Task: estimate the HSE06 on r2SCAN geometries result for an O atom (bonded to 1 In, 1 Ga and 2 Zn; 3.09 Å from the defect) at interstitial H (charge -1; as H on metal; nearest metals Zn at 1.6 Å, Zn at 1.8 Å, Ga at 2.6 Å, Zn at 2.7 Å and In at 3.2 Å) in amorphous InGaZnO4 (remark: such values missed their lab check; a learned potential made the glass; usually not the lowest form at this charge; the sign means little, as η is near 1).
Answer: ¹⁷O C_Q -1.91 MHz

Task: estimate the r2SCAN+rVV10 result for Co interstitial within a freestanding 1T-SnS2 monolayer (remark: the same atoms are lower as another defect; not checked against measurements).
Answer: binding energy of the free neutral atom to the sheet (positive if bound) 3.28 eV

Task: estimate the rev-vdW-DF2 result for H-adatom-decorated Ti_W in isolated 1L 2H-WSe2.
Answer: thermodynamically stable charge state with the Fermi level at mid-gap -1 e

Task: estimate the r2SCAN+rVV10//rev-vdW-DF2 result for the reaction Al(CH3)2* + MoO2Cl2* → Al(CH3)2Cl* + MoO2Cl* on Mo(111) (remark: this method puts whole depositions too far uphill).
Answer: ΔrE for separately adsorbed species -0.61 eV

Task: estimate the a collision-limit estimate on ωB97M-V//PBE0-D3(BJ) result for the gas-phase reaction AlH3(NCMe) → AlH3 + MeCN (NCMe: acetonitrile) (remark: not checked against measurements).
Answer: upper bound on log10(k∞/s⁻¹) at 200 °C 7.3, upper bound on log10(k∞/s⁻¹) at 300 °C 8.9 and upper bound on log10(k∞/s⁻¹) at 400 °C 10.1

Task: estimate the r2SCAN+rVV10 result for a freestanding ZrO2 membrane with (101) faces and 5 cation layers, derived from the tetragonal P42/nmc polymorph (hkl in the 3.6 × 3.6 × 5.2 Å cell setting, 1 NH3/45 Å² adsorbed on each face) (remark: not checked against measurements).
Answer: cation layer 1 effective coordination number (layers numbered from the surface, mean of top and bottom) 5.9, cation layer 2 effective coordination number (layers numbered from the surface, mean of top and bottom) 6.7 and cation layer 3 effective coordination number (layers numbered from the surface, mean of top and bottom) 6.7

Q: What does DD-PBE0 on HSE06 geometries give for the Fe_Sn defect in tetragonal rutile SnO2 (charge +1, spin 3/2, about D2h symmetry, nucleus: Sn with 6 O at 2.06 to 2.08 Å, 5.74 Å from the atom with the most spin, mean of 8 alike) (remark: the ground state is unsure; the isotropic part lacks core polarization)?
A: The ¹¹⁹Sn isotropic hyperfine parameter is -3.15 MHz and the anisotropic part (A∥ − a)/2 of the ¹¹⁹Sn hyperfine interaction is -0.12 MHz.

Task: estimate the LAK on r2SCAN geometries result for a Zn atom (bonded to 4 O; 3.06 Å from the defect) (the lower in coupling of 2 such) at an O vacancy holding one H (charge -1; as H on metal; the missing O was bonded to 2 Ga and 1 Zn; nearest metals Ga at 1.4 Å, Zn at 1.5 Å, Ga at 2.1 Å, Zn at 3.1 Å and Ga at 3.3 Å) in amorphous Ga-Zn oxide (Ga:Zn = 2:1) (remark: such values missed their lab check; a learned potential made the glass; metals trap two of the electrons, and in HSE06 such forms are almost never as stable as charge +1).
Answer: ⁶⁷Zn quadrupole coupling C_Q (eQV_zz/h) -17.2 MHz

Q: What does HSE06 ΔSCF on r2SCAN geometries give for a Ga atom (with a share of the trapped electrons; neighbours O at 1.82, 1.92 and 1.96 Å; nearest metal Zn at 2.43 Å; 1.38 Å from the defect) at an O vacancy (charge 0; the missing O was bonded to 2 Ga and 1 Zn; nearest metals Ga at 1.4 Å, Zn at 1.8 Å, Ga at 2.1 Å, Ga at 3.3 Å and Zn at 3.3 Å) in amorphous Ga-Zn mixed oxide with a molar Ga-to-Zn ratio of 1:1 (remark: not checked against measurements; a learned potential made the glass)?
A: The Ga 2p XPS binding energy shift vs. the mean over Ga atoms in the defect-free film is -0.41 eV.

Q: What does r2SCAN on HSE06 geometries give for the Ta_Hf defect in monoclinic HfO2 (charge -1, spin 1, about C1 symmetry, nucleus: O with 3 Hf at 2.12 to 2.24 Å and 1 Ta at 2.21 Å, 2.21 Å from the atom with the most spin) (remark: in a test radical the isotropic part was over 25% off the all-electron value)?
A: The a_iso(¹⁷O) is -2.29 MHz and the oxygen-17 anisotropic hyperfine constant b, defined by A∥ = a + 2b is -2.55 MHz.

Task: estimate the DFT (r2SCAN) result for a Si dangling bond (backed by two N and one O) with added H near the interface of Si4O5N2 on Si(001) (4.1 Å into the amorphous Si4O5N2 from interface 1) (remark: one site in one model; a lower structure may be missing; not checked against measurements).
Answer: binding energy Eb referenced to an isolated H atom, positive for a bound state, with the defect charge unchanged at 0 2.96 eV, binding energy relative to an isolated H atom with the Fermi level at the Si valence band maximum (positive = bound) 2.96 eV, binding energy referenced to a single H atom in vacuum (Fermi level midway between the Si VBM and CBM, positive for exothermic binding) 2.96 eV and dissociation energy to release a free H atom with the Fermi level at the CBM of Si (positive if bound) 2.96 eV

Q: What does RPBE//rev-vdW-DF2 give for adsorbed CCHCHCHCHC on Ru(0001) (remark: the same calculation in rev-vdW-DF2 missed its lab check)?
A: The ΔE_form (ref. CH4(g) and H2(g)) is 7.15 eV.

Q: What does DFT-PBEsol give for C at the Σ5 (210)[001] symmetric tilt grain boundary in fcc Ir (one solute atom per 0.83 nm²) (remark: only its sign in r2SCAN was checked against measurements; the fracture surfaces are metastable)?
A: The solute-induced change in the work of separation per solute atom in the Rice-Wang model, lowest-energy site on either fracture surface (negative = embrittling) is -1.13 eV.

Q: What does PBE0-D3(BJ)/SMD//B3LYP-D4 give for the cleavage of the Si-N bond in Si(NH2)3-NHSiF3 (a Si3N4 model cluster) by aqueous F⁻ (3 extra explicit H2O, [etchant] = 1 M, associative pathway) (remark: this method missed its lab check)?
A: The relative Gibbs energy of the pre-reactive complex (25 °C, separated reactants as zero) is 21.2 kJ mol⁻¹, the first transition-state free energy referenced to the reactants at infinite separation (silicon–fluorine bond formation, 25 °C) is 57.0 kJ mol⁻¹, the ΔGIM relative to the sum of the isolated reactants (adduct intermediate, T = 25 °C) is 37.0 kJ mol⁻¹, the G_rel(TS2) at 25 °C (Si–N bond rupture, isolated reactants = 0) is 76.8 kJ mol⁻¹ and the ΔG of the product complex vs. separated reactants (25 °C) is 21.8 kJ mol⁻¹.

Q: What does r2SCAN+rVV10 give for (La, Nb) co-doped monoclinic ZrO2 (P21/c) with 12.5% La and 12.5% Nb on the cation sites (cell and ions relaxed to zero stress, single Zr24La4Nb4O64 SQS cell) (remark: not checked against measurements; the polar phase is strongly distorted)?
A: The total energy difference with respect to the polar Pca2_1 polymorph is 17.7 meV per formula unit.

Q: What does transition-state theory on r2SCAN+rVV10 give for the reaction SiH2Br2(g) → SiH2Br* + Br* (dissociative adsorption) at the two atoms of one dimer (bare Si and bare Si) on otherwise Cl-covered Si(001)-2×1 (2.36 nm² cell) (remark: this method missed its lab check on barriers)?
A: The lg(k/s⁻¹) for passage over the barrier from the adsorbed state at 1000 °C is 11.7.

Q: What does DD-PBE0 on HSE06 geometries give for the Mg_Ga defect in β-Ga2O3 (charge 0, spin 1/2, on the Ga site with 6 O at a mean 2.00 Å, about C1 symmetry, nucleus: Ga with 6 O at 1.93 to 2.09 Å, 2.09 Å from the atom with the most spin) (remark: the isotropic part lacks core polarization)?
A: The ⁶⁹Ga isotropic hyperfine coupling is -39.8 MHz and the Ga-69 dipolar hyperfine constant A_dip (A∥ = A_iso + 2A_dip) is 0.33 MHz.

Q: What does HSE06 ΔSCF on r2SCAN geometries give for a Zn atom (neighbours O at 1.93, 2.00 and 2.04 Å; H at 1.67 Å; nearest metal Zn at 2.66 Å; 1.67 Å from the defect) at an O vacancy holding one H (charge +1; as H on metal; the missing O was bonded to 2 In and 2 Zn; nearest metals Zn at 1.9 Å, In at 2.1 Å, In at 2.9 Å, Zn at 3.1 Å and Ga at 3.1 Å) in a-InGaZnO (In:Ga:Zn = 3:1:2) (remark: not checked against measurements; a learned potential made the glass; without the cell's charged background, about 0.2 eV higher per unit of positive charge)?
A: The Zn 2p XPS binding energy shift vs. the mean over Zn atoms in the defect-free film is 0.19 eV.

Task: estimate the harmonic transition-state theory on optB88-vdW//rev-vdW-DF2 result for the reaction H2* → 2 H* on Al/Sc-terminated Al3Sc(111) precovered with 13.8 N per nm² (supercell area of 1.16 nm²) (remark: the same calculation in rev-vdW-DF2 missed its lab check on clean surfaces' barriers; the surface itself rearranges; counts from the reactant's rearranged layer; the layer is metastable).
Answer: log10 of the reactive sticking coefficient at 300 °C, neglecting site blocking by the layer -8.6

Q: What does transition-state theory on HSE06-D3(BJ)//r2SCAN+rVV10 give for the reaction Ru(tmm)(CO)3 → Ru(tmm)(CO)2* + CO (Ru(tmm)(CO)3 = tricarbonyl(trimethylenemethane)ruthenium) at a full inhibitor layer of CF3COOH (bound by CF3COOH + OH* → C2O2F3* + H2O; 3.4 per nm²), less one molecule per cell, on non-crystalline SiO2 with 4.1 surface OH groups per square nanometer (surface cell area 1.45 nm², p = 10 Pa) (remark: not checked against measurements; an unconfirmed saddle; one patch of a glass that a learned potential made; the slab has a lower form; with estimated vibrations)?
A: The log10 of the net rate per site in s⁻¹ at 150 °C, for this reaction in the absence of competing ones is -18.5, the log10 of the net rate per site in s⁻¹ at 250 °C, for this reaction in the absence of competing ones is -15.3 and the log10 of the net rate per site in s⁻¹ at 350 °C, for this reaction in the absence of competing ones is -13.1.

Q: What does B3LYP-D4/C-PCM give for the third transition state for Si–N bond cleavage by aqueous HF in the silicon nitride cluster model Si(NH2)3-NHSiH3 (3 further explicit waters, etchant at 1 mol/L, associative path; at this point: H transfer)?
A: The r(Si–N_leaving) is 2.023 Å and the absolute value of the imaginary frequency is 612 cm⁻¹.

Task: estimate the r2SCAN on r2SCAN+rVV10 geometries result for Sc on the Hf sublattice at the 180° domain boundary on (100) in polar orthorhombic HfO2 (Pca2_1, No. 29) (with the tetragonal pattern reversed and the polar layers in register, charge -1, defect at (0, 0, 0) of the non-polar parent's cell, one defect per 51 Å² of wall) (remark: not checked against measurements; uncorrected for its images' field, which can attract the wall).
Answer: energy of attraction between the defect and the domain wall (negative if they repel) 0.084 eV and absolute energy difference between the two domains 0.000 eV

Q: What does r2SCAN-D4//ωB97X-D3(BJ) give for the gas-phase dissociative ionization e⁻ + SiH3(OtBu) → SiH3⁺ + OtBu + 2 e⁻ (remark: not checked against measurements)?
A: The 0 K thermochemical threshold energy is 12.74 eV.

Q: What does r2SCAN+rVV10 give for the reaction N-H* + InMe3 → N-InMe2* + CH4 (first ligand exchange) on TiN(111), with a full layer of NH in the places of the next N (0.93 nm² cell)?
A: The ZPE contribution to the surface reaction barrier Ea, referenced to the adsorbed reactant is -0.12 eV, the zero-point vibrational contribution to the energy of the activated complex, relative to the separated reactants is -0.12 eV, the zero-point vibrational contribution to ΔE_ads in the pre-reaction state is 0.01 eV and the zero-point vibrational contribution to the energy of reaction, from isolated reactants to isolated products is -0.02 eV.